With DFT-PBEsol, we obtain for low quartz (SiO2) a unit cell dimension a of 4.948 angstrom, a c of 5.441 angstrom, a calculated density of 2.594 g/cc, a mean nearest-neighbour distance of 1.621 angstrom, a shortest center-to-vertex distance in the O coordination polyhedron of 1.621 angstrom and a maximum first-shell O–neighbour separation r_max of 1.624 angstrom. As measured, SiO2 (P3121) has a = 4.913, c = 5.405 Å (quartz, 298 K) and a density of 2.6 g/cm³ (quartz, 293 K).
Calculations on AlIn3N4 [#6] (-0.75% uniaxial strain along [010]) with DFT-PBE yield a unit cell dimension a of 5.610 angstrom, a b lattice parameter of 3.418 angstrom, a c of 6.028 angstrom, a calculated density of 6.140 g/cc, a mean nearest-neighbour distance of 2.036 angstrom and a shortest center-to-vertex distance in the In coordination polyhedron of 2.130 angstrom.